Compound & Theory & Remark & Mean electron effective mass [m_e] \\
\hline
chloranil (C₆Cl₄O₂) & HSE06+D3 & doubtful & 4.55 \\